DFT results

ordered Rb₁.₅Na₀.₅Te in Ibam, #72 | r2SCAN+rVV10 | nearest-neighbour bond length d(Na–Te) 3.19 Å | nearest-neighbour bond length d(Rb–Te) 3.52 Å
Zr6RuBi2 in P-62m | DFT-r2SCAN | nearest-neighbour bond length d(Zr–Ru) 2.67 Å | nearest-neighbour bond length d(Zr–Bi) 3.06 Å
AgZn₂Al₂ in R3̄m, #166 | DFT-r2SCAN | average net Bader charge per Ag atom -0.18 e | average net Bader charge per Zn atom -0.16 e | average net Bader charge per Al atom 0.25 e
MnPtZnGa in I4̄m2, #119 | DFT-r2SCAN | per-atom electron population of the occupied Ga(4s) states 1.4 | occupied Ga 4s band centre relative to EF -7.58 eV | per-atom electron population of the occupied Ga(4p) states 2.9 | occupied Ga 4p band centre relative to EF -4.18 eV